DFT results

| compound | system | functional | remark | result |
|---|---|---|---|---|
| a-HfO2 with a surface OH coverage of 6.7 per nm² | reaction O-H* + HfCl4 → O-HfCl3* + HCl at a full inhibitor layer of methanethiol (bound by MeSH + OH* → CH3S* + H2O; 3.3 per nm²), 1.19 nm² supercell, gas pressure 10 Pa | transition-state theory on HSE06-D3(BJ)//r²SCAN+rVV10 | not checked against measurements; one patch of a glass that a learned potential made; with estimated vibrations | E_a(from adsorbed state, 250 °C) in the Arrhenius rate law 0.52 eV; log10[k(250 °C)/s⁻¹] for the adsorbed precursor state reacting 8.1; common logarithm of the rate coefficient for the reverse process (per second) at 250 °C 6.1; E_A (Arrhenius) for volatile product desorption at 250 °C 0.39 eV; log10 k in s⁻¹ for the product desorption step at 250 °C 10.4; base-10 logarithm of the reactive sticking coefficient, 250 °C 0.0 |
| bare tungsten(110) | reaction [C4H9S]* + W(CO)6 → [C4H9S]W(CO)5* + CO at a full inhibitor layer of butanethiol (bound by BuSH → C4H9S* + ½ H2; 6.1 per nm²), 1.48 nm² supercell, gas pressure 10 Pa | transition-state theory on rev-vdW-DF2//r²SCAN+rVV10 | not checked against measurements; a higher saddle may lie on the way; from a constrained structure, not a true saddle; the true top may be higher; with estimated vibrations | E_a(from adsorbed state, 250 °C) in the Arrhenius rate law 3.44 eV; log10[k(250 °C)/s⁻¹] for the adsorbed precursor state reacting -24.4; base-10 logarithm of the reactive sticking coefficient, 250 °C -39.4 |